Computed values

According to RPBE + dilute-defect thermodynamics with r2SCAN vibrations, interstitial Al in PdAl (P213) (in an open site, not as a dumbbell, lowest such form found) (remark: not checked against measurements) has a base-10 logarithm of the equilibrium number of defects per lattice site at 400 °C in the stoichiometric compound of -22.5, a log₁₀ of the thermal-equilibrium defect concentration per lattice site at 400 °C for an 0.2 at.% Al excess of -18.9 and a log₁₀ of the thermal-equilibrium defect concentration per lattice site at 400 °C for an 0.2 at.% Pd excess of -26.1.